Simulation summary

Calculations on the gas-phase dissociation Zr(SiH3)Cl3⁺ → Zr(SiH3)Cl2⁺ (rearranged) + Cl with ωB97M-V//ωB97X-D3(BJ) (remark: not checked against measurements) yield a dissociation energy at 0 K of 3.22 eV.